DFT results

| crystal | case | theory | remark | result |
|---|---|---|---|---|
| Zr(NMe2)4 adsorbed on fluorinated β-Ga2O3(010), with 2.9 terminal F and 8.7 bridging F per nm² | coverage 0.73 per nm², intact | HSE06-D3//r²SCAN+rVV10 | not checked against measurements; the surface is metastable, as it has a lower form; a bond of the surface opens | E_slab+ads − E_slab − E_ads,free -3.90 eV |
| EtSH adsorbed on amorphous SiO2 with 4.1 F per nm² | undissociated, 0.69 molecules/nm² | rev-vdW-DF2//r²SCAN+rVV10 | not checked against measurements; one small patch, and a learned potential made the glass; the surface is metastable, as it has a lower form | E_slab+ads − E_slab − E_ads,free -0.41 eV |
| aniline adsorbed on a free monolayer of WS2 | undissociated, 0.72 molecules/nm² | RPBE-D3//r²SCAN+rVV10 | not checked against measurements | E_slab+ads − E_slab − E_ads,free -0.69 eV |
| atomic nitrogen on the bare AlN(10-10) surface | 1.08 adsorbates per nm² | ωB97M-V//r²SCAN+rVV10 | not checked against measurements | E_slab+ads − E_slab − E_ads,free -2.46 eV; adsorption energy referenced to half a gas-phase N2 molecule 2.55 eV |
| NH3 over fluorinated rutile TiO2(110) bearing F at 5.2 nm⁻² in terminal and 5.2 nm⁻² in bridging sites | undissociated, 0.87 molecules/nm² | ωB97M-V//r²SCAN+rVV10 | not checked against measurements; depends on the slab's thickness; the surface is metastable, as it has a lower form | E_slab+ads − E_slab − E_ads,free -0.82 eV |
| benzotriazole adsorbed on fluorinated α-Al2O3(0001), with 15.3 bridging F per nm² | coverage 0.73 per nm², intact | RPBE-D3//r²SCAN+rVV10 | not checked against measurements | E_slab+ads − E_slab − E_ads,free -0.49 eV |
| CH3CH(CH3)CH2CH(CH3)CH3 adsorbed on Ru(10-11) | - | r²SCAN+rVV10//rev-vdW-DF2 | the same calculation in rev-vdW-DF2 missed its lab check | chemisorption or physisorption energy (negative if bound) -1.06 eV; formation energy referenced to gas-phase CH4 and H2 3.19 eV |
| CH3CH2OH on CH2CHCHCH2-precovered Mo(110) (1.8 CH2CHCHCH2/nm²) | simulation cell of 1.12 nm² in the surface plane | RPBE//rev-vdW-DF2 | the same calculation in rev-vdW-DF2 missed its lab check on clean surfaces | chemisorption or physisorption energy (negative if bound) 0.04 eV; change in adsorption energy relative to the clean surface (positive = weaker binding) 0.18 eV |
| H2S adsorbed on OH-terminated Si(111), with one OH on each top Si atom | undissociated, 0.87 molecules/nm² | r²SCAN+rVV10 | not checked against measurements; an idealized termination | E_slab+ads − E_slab − E_ads,free -0.44 eV |
| BuOH adsorbed on β-Si3N4(0001) with 6.0 NH2 and 6.0 NH per nm² | coverage 0.67 per nm², intact | ωB97M-V//r²SCAN+rVV10 | not checked against measurements | E_slab+ads − E_slab − E_ads,free -0.71 eV |
| Ni(PF3)4 adsorbed on Al/Ni-terminated NiAl(110) precovered with 4.9 Al(CH3) per nm² | 1.64 nm² cell | optB88-vdW//rev-vdW-DF2 | the same calculation in rev-vdW-DF2 missed its lab check on clean surfaces | chemisorption or physisorption energy (negative if bound) -0.96 eV; change in adsorption energy relative to the clean surface (positive = weaker binding) -0.32 eV |
| EtOH adsorbed on bare α-MoO3(010) | coverage 0.77 per nm², intact | rev-vdW-DF2//r²SCAN+rVV10 | - | E_slab+ads − E_slab − E_ads,free -0.30 eV |